Within r2SCAN+D3(BJ), a neutral S-site vacancy (V(S)) (site 1 of 4) in monoclinic PtHf3S4Se4 (Cm) (supercell of 24 atoms) is found to have a mean outward NN displacement Δr around the defect of 0.198 Å and a largest host-atom relaxation distance of 0.451 Å.
Within DFT-r2SCAN, a neutral Ta-site vacancy (V(Ta)) (site 2 of 2) in hexagonal PbTa3S6 (P63/mcm) (supercell of 40 atoms) is found to have a mean outward NN displacement Δr around the defect of 0.059 Å and a largest host-atom relaxation distance of 0.093 Å.